Computed values

ordered In0.5Ga0.5Te (11-20) surface (space group R-3m, no. 166), film thickness 4.2 Å by GGA-PBEsol -> calculated band gap E_g 0.41 eV